Simulation summary

| Compound | Space group | Case | Theory | Mean lattice thermal conductivity with one isotope of each element at 300 K by the Boltzmann equation in r2SCAN [W/(m K)] | Share of the heat-carrying phonons' scattering that is by four-phonon collisions at 300 K by the Boltzmann equation in r2SCAN [%] | Free path beyond which half of the heat is carried at 300 K by the Boltzmann equation in r2SCAN [nm] |
|---|---|---|---|---|---|---|
| ordered KGa0.5Al0.5O2 | Pbca | temperature: 300 | r2SCAN | 1.47 | 23.5 | 3.5 |
| Ge2Si3As | R-3m | temperature: 300 | r²SCAN+D4 | 33.80 | 7.0 | 110.3 |